First-principles data

## Ni2Cu2Al3 [I4mm]
HSE06 hybrid DFT results
average DOS within approximately ±0.2 eV of the Fermi level: 0.242 states/eV per atom

## Ir5Al6 [Immm]
GGA-PBEsol results
average DOS within approximately ±0.4 eV of the Fermi level: 0.260 states/eV per atom
modulus of rigidity (Hill average): 110.7 GPa
VRH Young's modulus: 282.9 GPa
Poisson's ratio (Voigt–Reuss–Hill average): 0.277
longitudinal wave velocity of the polycrystalline aggregate: 5.487 km s⁻¹
vt (polycrystal): 3.045 km s⁻¹

## Os2Al3Ga [C2]
r2SCAN meta-GGA results
vt (polycrystal): 3.418 km s⁻¹
elastic Debye temperature θD: 470.4 K

## Nb₉AsO₂₅ [P4/n], +3% uniaxial strain along [110], other dimensions held
GGA-PBEsol results
mh* (harmonic average over directions): 3.483 mₑ
energy difference ΔE with respect to the unstrained lattice: 10.44 meV atom⁻¹
tension-positive uniaxial stress: 7.882 GPa